Calculated properties

Within DFT-r2SCAN, thin melt-quenched Ru film on fcc Ir(111) (31×10¹⁸ atoms/m² layer, arithmetic mean of 2 samples, lateral supercell area 102 Å²) (remark: not checked against measurements; a learned potential made the layer; so thin a layer can crystallize, which makes the result depend on the cell) is found to have a k∥-conserving fraction of electron reflection of 1 and an electron interband reflection coefficient of 0.34.
An In atom (bonded to 5 O; 3.79 Å from the defect) at an O vacancy holding one H (charge +1; as H on metal; the missing O was bonded to 1 In, 1 Ga and 1 Zn; nearest metals In at 1.9 Å, Ga at 2.3 Å, Zn at 2.4 Å, In at 2.8 Å and In at 3.4 Å) in amorphous InGaZnO4 was studied in DFT-r2SCAN (remark: such values missed their lab check, which had only other elements; a learned potential made the glass), where its ¹¹⁵In C_Q equals -146 MHz and its asymmetry parameter η of the electric field gradient tensor equals 0.83.